r2SCAN+rVV10 run on wurtzite CoO(0001) with 5.7 bridging OH per nm² (a model of native cobalt oxide), reaction Ru(tmm)(CO)3 → C7H5O3Ru* + H* (by C-H scission, and then H2O leaves to the gas, taking the surface's OH with it; Ru(tmm)(CO)3 = tricarbonyl(trimethylenemethane)ruthenium), A = 1.40 nm² per cell finished: dTS(H–O) of the bond formed in the reaction = 1.23 angstrom, dTS(C–Co) of the bond formed in the reaction = 2.12 angstrom, C–H separation at the saddle point for the bond that breaks = 1.42 angstrom, lower limit on the imaginary-mode wavenumber at the TS = 1127 1/cm
DFT (r2SCAN) run on Σ33 (714)[11-2] symmetric tilt grain boundary in diamond-cubic Si (remark: not checked against measurements; may depend on the cell's size) finished: interfacial work of separation = 2.76 J/m2
LAK on r2SCAN geometries run on amorphous InGaZnO4, H atom (of a hydroxyl; nearest O at 0.989 and 1.69 Å; its O has Zn at 2.02 Å (which has 5 O), Zn at 2.14 Å (4 O), In at 2.40 Å (6 O)) at interstitial H (charge -1; as a hydroxyl; nearest metals Zn at 2.4 Å, Zn at 2.4 Å, Zn at 2.5 Å, In at 2.7 Å and Ga at 2.8 Å) (remark: such values missed their lab check, which had only other elements; a learned potential made the glass; metals trap two of the electrons, and in HSE06 such forms are almost never as stable as charge +1; includes a lasting rearrangement of the glass) finished: ²H quadrupole coupling constant C_Q = 0.216 MHz, EFG asymmetry parameter η = 0.04
PBEsol ΔSCF on r2SCAN+rVV10 geometries run on clean NiSi(010) (Pnma setting, b the shortest axis), surface Si atom (bonded to 4 Ni and Si, and to B of the adsorbate; 0.2 Å above the adsorbate-free surface's top heavy atom) beside intact adsorbed BCl3, at a coverage of 0.89/nm² (remark: its lab check passed, but had no case like this; the thin slab distorts; the surface is metastable, as it has a lower form; at best metastable, as a reacted form is lower) finished: Si 2p3/2 XPS peak position on a Fermi-referenced binding-energy scale calibrated with one measured line = 99.24 eV, Si 2p3/2 core-level shift with respect to the substrate line = -0.53 eV
ωB97M-V/C-PCM//B3LYP-D4 run on aqueous cleavage of the Ge-S bond of Ge(OH)3-SGeH3 (a cluster model of sulfur-passivated germanium) by HCl, 1 mol dm⁻³ preassociated etchant, 3 further water molecules treated explicitly, direct adduct-free route, not the lowest-lying one located (remark: this method missed its lab check) finished: Δ‡G at 25 °C (greatest increase from the reactants or any preceding local minimum) = 69.1 kJ/mol
DD-RSH-CAM run on trigonal YOF, B_i (remark: a lower state may be missing; a charge may not be stable; the host's gap may be too wide; this method missed its lab check) finished: ε(-1/0) − Ev = 6.30 eV, Ec − ε(-1/0) = 2.22 eV, ε(-2/-1) − Ev = 6.38 eV, Ec − ε(-2/-1) = 2.14 eV
hybrid DFT (HSE06) run on quartz (SiO2) [P3221], (V_O–Zr_Si) defect complex, defect charge +1, electron spin 1/2, point symmetry ~C1 (remark: this charge is never the stable one) finished: net spin magnetization summed over all O sites = 0.26 electrons, net spin magnetization summed over all Si sites = 0.46 electrons, net spin magnetization summed over all Zr sites = 0.28 electrons
transition-state theory on rev-vdW-DF2//r2SCAN+rVV10 run on amorphous Al2O3 film surface with an areal OH density of 7.2/nm², reaction [C2H5O]* + MoCl5 → Cl* + [C2H5O]MoCl4 at a full inhibitor layer of ethanol (bound by EtOH + OH* → C2H5O* + H2O; 5.4 per nm²), 1.11 nm² surface unit cell, gas-phase pressure of 10 Pa (remark: not checked against measurements; in the adsorbed product the ligand only bridges to the surface; one patch of a glass that a learned potential made; the slab has a lower form; with estimated vibrations) finished: Arrhenius activation energy for desorption of the gaseous product at 400 °C = 1.10 eV, log10 k_des (k_des in s⁻¹) for the gaseous product at 400 °C = 12.7
HSE06 on r2SCAN geometries run on amorphous gallium-zinc oxide (1:5 Ga:Zn), O atom (bonded to 4 Zn; 3.94 Å from the defect) at interstitial H (charge -1; as H on metal; nearest metals Zn at 1.7 Å, Zn at 1.8 Å, Zn at 2.6 Å, Zn at 3.3 Å and Zn at 3.3 Å) (remark: such values missed their lab check; a learned potential made the glass; usually not the lowest form at this charge) finished: ¹⁷O quadrupolar coupling constant C_Q = 2.76 MHz
ωB97M-V//ωB97X-D3(BJ) run on gas-phase reaction Si(CH3)3(OCH3) + Si(CH3)(OSiH3)3 → Si(CH3)4 + Si(OCH3)(OSiH3)3, second reactant: a molecular model of a methyl; surface modeled: a low-k organosilicate (remark: not checked against measurements) finished: enthalpic barrier at 298 K from infinitely separated reactants along the singlet reaction path = 220.5 kJ/mol
r2SCAN+rVV10 run on amorphous HfO2 with 6.7 OH per nm², reaction [C11H19O2]* + HfCl4 → Cl* + [C11H19O2]HfCl3* at a full inhibitor layer of 2,2,6,6-tetramethyl-3,5-heptanedione (enol) (bound by Hthd + OH* → C11H19O2* + H2O; 1.7 per nm²), 1.19 nm² cell (remark: not checked against measurements; in the adsorbed product the ligand only bridges to the surface; one patch of a glass that a learned potential made) finished: reaction energy with the products still adsorbed, referenced to the separated reactants = -1.13 eV
RPBE ΔSCF on r2SCAN+rVV10 geometries run on bare CoSi2(111), ending in a Si-Co-Si trilayer, surface Si atom (bonded to 3 Co and 2 Si, and to N and Sn of the adsorbate; 0.1 Å above the adsorbate-free surface's top heavy atom) beside reacted Sn(NMe2)4 (split into C6H18N3Sn (on Co and Si) and C2H6N (on Si)), coverage 0.91 per nm² (remark: its lab check passed, but had no case like this; other products may be lower) finished: Si 2p3/2 XPS peak position on a Fermi-referenced binding-energy scale calibrated with one measured line = 99.59 eV, Si 2p3/2 core-level shift with respect to the substrate line = 0.10 eV